{"compound": "TiRhCuIn", "space_group": "F-43m", "method": "r²SCAN", "per-atom electron population of the occupied In(5s) states": 1.2, "normalized first moment of the occupied In 5s projected density of states about E_F [eV]": -6.73, "per-atom electron population of the occupied In(5p) states": 2.6, "normalized first moment of the occupied In 5p projected density of states about E_F [eV]": -3.30}
{"compound": "rhombohedral AmRbFr2F6", "space_group": "#166", "method": "r²SCAN", "E_VBM − E_VBM(opposite spin) [eV]": 4.09, "opposite-spin CBM relative to the overall CBM [eV]": 1.42}
{"compound": "orthorhombic MnBa2N3", "space_group": "#64", "method": "r²SCAN", "average Ba Bader charge [e]": 1.41, "average Mn Bader charge [e]": 1.52, "average N Bader charge [e]": -1.44}
{"compound": "orthorhombic Ga2Ni2Ba", "space_group": "#70", "method": "r²SCAN", "plasma energy [eV]": 3.43, "rms electron group velocity at E_F [×10⁵ m/s]": 3.93, "interconnect figure of merit ρλ [×10⁻¹⁶ Ω m²]": 17.9, "ω_p,min [eV]": 3.36, "plasma frequency along the direction where it is highest [eV]": 3.47, "resistivity scaling figure of merit ρλ for the best axis [×10⁻¹⁶ Ω m²]": 17.2}